With rev-vdW-DF2, we obtain for Ta(CH3CH(CH2)CH3)F4 adsorbed on Al-terminated Al3Ta(110) a shortest bond from adsorbate Ta to surface Ta of 2.72 Å, a nearest-neighbour Ta_ads–Al_surf distance of 2.95 Å, a nearest-neighbour F_ads–Al_surf distance of 1.81 Å, a d(Ta–C) in the adsorbate of 2.21 Å, a longest intra-adsorbate C-C bond length of 1.54 Å and a length of the longest Ta-F bond within the adsorbed species of 2.18 Å. Calculations on clean c-TaN(100) substrate, distorted, after TaCl5 adsorption (undissociated, 0.65 molecules/nm²) with rev-vdW-DF2 (remark: the thin slab distorts; the surface is metastable, as it has a lower form) yield a shortest adsorbate Ta–surface Ta bond length of 2.89 Å.